DFT results

r²SCAN predicts that monoclinic Ga₂Cr₁₁S₁₆ [C2/m] (remark: the magnetic order is undecided) has a magnetic moment per atom of 0.00 μB/atom.

r2SCAN+rVV10 gives cubic AgCo₂Se₄ [Fd3̄m] a compression modulus of 97 GPa.

r²SCAN predicts that CoRhGa2 [Fm-3m] has a theoretical density of 9.77 g/cm³, an energy relative to the most stable decomposition products of 12 meV atom⁻¹, a cohesive energy of 4.41 eV atom⁻¹ and a N(E_F) of 0.25 per eV per atom.

r²SCAN predicts that orthorhombic NiPtSi [Pnma] has an E_f of -0.62 eV atom⁻¹.